Simulation summary

A freestanding sheet of INTh was studied in PBEsol+SOC, where its ionisation energy equals 5.7 eV.

Within PBEsol, Cu$_3$MnTe$_4$ (P$\bar{4}$2m) (at the lattice parameters of MnFe$_3$Te$_4$) is found to have a near-Fermi-level density of states (DOS, window half-width ≈ 0.2 eV) of 0.494 states/eV per atom, a spin polarization near the Fermi level of 17.75 %, a largest local spin magnetic moment μ$_{spin}$ of 3.015 μ_B and an orbital magnetic moment μ$_L$ of the most magnetic species of 0.074 μ_B.